crystal & symmetry & method & remark & result \\
\hline
Er2MgCu2 (201) & #127 & PET-MAD, on structures that it relaxed and DFT didn't & on (201), O next to Er, H to Cu and Er & MLIP activation barrier E_a for dissociation of adsorbed H2O at MLIP-optimized geometries 0.20 eV; transition-state energy E_TS for dissociative adsorption of H2O (ML force field for both relaxation and energies) -0.71 eV \\
Ti2Sn3O10 (010) & #35 & PET-MAD, on structures that it relaxed and DFT didn't & on (010), O next to Sn, H to O & MLIP activation barrier E_a for dissociation of adsorbed H2O at MLIP-optimized geometries 0.11 eV; transition-state energy E_TS for dissociative adsorption of H2O (ML force field for both relaxation and energies) -0.95 eV; MLIP energy of adjacent coadsorbed H2O fragments (MLIP-relaxed structures) -1.05 eV \\